Calculated properties

Within PET-OMAD-S (machine-learned potential), tetragonal strontium mercury germanide (Sr2HgGe) (P4/mmm, no. 123) (P4/mmm chemical order, 67% hetero-pairs) is found to have a transverse speed of sound in a polycrystal of 1.881 km/s and an elastic Debye temperature of 202.8 K.
cubic TaIrCo4 intermetallic (F-43m, no. 216) was studied in DFT (LDA) (remark: doubtful), where its volume equals 11.5 Å³ per atom.
Within DFT (LDA), D0a MoNi3 (under biaxial strain of +2.4% in the (001) plane) is found to have a density of states within about 0.2 eV of the Fermi level of 0.863 states/eV per atom.
rhombohedral HgIn4P4S (R3m, no. 160) was studied in TPSS (remark: doubtful: it includes the strain energy of another functional's geometry), where its energy of formation equals -0.19 eV per atom.
Within DFT (r2SCAN), rhombohedral magnesium palladium gallium oxide (Mg2PdGaO6) (R3, no. 146) is found to have a volume of 10.1 Å³ per atom.
orthorhombic ordered Ba0.25Ca0.75Se (Imma, no. 74) was studied in PBEsol+D3 (remark: doubtful: it includes the strain energy of another functional's geometry), where its energy relative to the P4/mmm order equals -5.103 meV/atom.
Within WC, tetragonal Zr2GeAs3 (P-4m2, no. 115) is found to have a density of states within about 0.2 eV of the Fermi level of 0.329 states/eV per atom.
monoclinic lithium yttrium bromide (LiYBr4) (P2/m, no. 10) ([010] axis strained uniaxially by +2%) was studied in HSE06+D3, where its calculated band gap equals 4.37 eV.
Within DFT (r2SCAN), an ultrathin sheet of vanadium chloride (VCl3) is found to have an ionization potential of 6.64 eV.
Within DFT (r2SCAN), orthorhombic gold silver antimonide (Au2Ag6Sb) (Immm, no. 71) is found to have a bulk modulus of 101 GPa.
Within DFT (r2SCAN), L12 TaIr3 (Pm-3m, no. 221) is found to have a bulk modulus of 351 GPa.
rhombohedral Ga7P4As3 (R3m, no. 160) was studied in TASK, where its mean electron mass equals 0.22 electron masses.
LiCN (Cc) (at 0.5 GPa) was studied in DFT (PBEsol), where its bulk modulus equals 28 GPa.
SrAu3Sn (P4/nmm) was studied in DFT (PBEsol), where its volume equals 23.5 Å³ per atom.
Within DFT (PBEsol), TaMo3Pt2Co2 (Fmm2) is found to have an energy of formation of -0.23 eV per atom.
Within hybrid DFT (HSE06), monoclinic Na2YAsO4 (P2/m, no. 10) (remark: doubtful: it includes the strain energy of another functional's geometry) is found to have an energy of formation of -1.99 eV per atom.
MgBi2O6 (P42/mnm) was studied in DFT (LDA), where its volume equals 12.9 Å³ per atom.
Within DFT (r2SCAN), monoclinic Ag2Cu3CoSn2 intermetallic (Pm, no. 6) (external pressure of 8 GPa) is found to have a volume of 14.5 Å³ per atom.
Within hybrid DFT (HSE06), Mg4ZnS4Se (P1) is found to have an energy of formation of -1.39 eV per atom.
Within HSEsol, Ta2TiSi3C6 (P3m1) (+2% biaxial strain in the (11-20) plane) (remark: doubtful: the average over energy may be far from the value at the Fermi level itself, and can even change the other way) is found to have a density of states within about 0.4 eV of the Fermi level of 0.248 states/eV per atom.
tetragonal TaTiW2 intermetallic (P4/mmm, no. 123) was studied in optB86b-vdW, where its density of states within about 0.4 eV of the Fermi level equals 1.179 states/eV per atom.
Within mTASK, Li2MgHgN2 (R3m) is found to have a mean electron mass of 0.10 electron masses.
Within rVV10, trigonal zirconium vanadium selenide (ZrV4Se10) (P-3m1, no. 164) is found to have an energy of formation of -0.74 eV per atom.
orthorhombic Ta2Ni5Pd5 intermetallic (Pmmm, no. 47) was studied in DFT (LDA) (remark: doubtful: it includes the strain energy of another functional's geometry), where its energy of formation equals -0.28 eV per atom.
Within DFT (r2SCAN), hexagonal Ge2Si (P-62m, no. 189) is found to have a density of 5.370 g/cm³, a mean distance to the nearest neighbour of 2.683 Å, a lattice constant a of 7.091 Å, a lattice constant c of 3.693 Å and a mean distance from the Ge site to its first shell of neighbours of 2.890 Å.
ScTaN2O (P4mm) was studied in DFT (r2SCAN), where its volume equals 14.0 Å³ per atom.
Within PBEsol+SOC, cubic Mn2CoSn intermetallic (F-43m, no. 216) is found to have a density of states within about 0.2 eV of the Fermi level of 1.333 states/eV per atom, a largest spin moment on one atom of 3.250 μB and a largest orbital moment on one atom, in size of 0.070 μB.
CdZrF6 (P-31c) was studied in hybrid DFT (HSE06), where its calculated band gap equals 8.04 eV.
Within r²SCANh, ε-In2S3 (uniaxial ε_[0001] = +1.5%, ε⊥ = 0) is found to have a calculated band gap of 1.50 eV. Measurements on unstrained In2S3 (I41/amd) find a band gap of 2.1 eV.
Within rev-vdW-DF2, monoclinic NbSn3S3Se5 (Pm, no. 6) is found to have a density of 5.213 g/cm³, a mean distance to the nearest neighbour of 2.605 Å, a lattice constant a of 6.053 Å, a lattice constant b of 3.726 Å, a lattice constant c of 13.28 Å and a β of the conventional cell of 91.57 °.
Within DFT (r2SCAN), orthorhombic Y6Ir3CoNi2Zn3 (Imm2, no. 44) is found to have a volume of 19.2 Å³ per atom.
Pd3Bi2Se2 (C2/m) (+1.5% uniaxial strain along [001]) was studied in LAK, where its density of states within about 0.4 eV of the Fermi level equals 0.301 states/eV per atom.